Calculated properties

We ran DFT-PBEsol on Ge3SeTe2 in P3m1 and found that its formation energy is -0.15 eV/atom.
When hafnium molybdenum tin selenide (HfMoSn3Se10) in Cm is calculated with r²SCAN+rVV10+SOC (remark: doubtful: it includes the strain energy of another functional's geometry), the formation energy is -0.62 eV/atom.
When intermetallic Ca2RuCuZn6 in C2/m is calculated with AM05 (remark: doubtful: it includes the strain energy of another functional's geometry), the formation energy is 0.03 eV/atom.
We ran optPBE-vdW on tantalum molybdenum sulfide (TaMoS4) in Pmma and found that its formation energy is -1.09 eV/atom.